surface-hydroxylated m-HfO₂(1̄11) (2.3 OH_t and 2.3 OH_br per nm²), C atom (bonded to 3 H and Si; one of 3 alike) of intact adsorbed SiMe3F, areal coverage of 0.76 per square nanometer by r2SCAN on r2SCAN+rVV10 geometries (remark: at best metastable, as a reacted form is lower) -> Bader effective charge of carbon in the ground state -0.81 e, Bader charge of C with the core hole (hole charge included) -1.41 e, screening electrons gained by the adsorbate with the core hole (Bader count, which overstates charge transfer) 0.06, range of initial-state C 1s core-level shifts among like atoms (max − min) 0.20 eV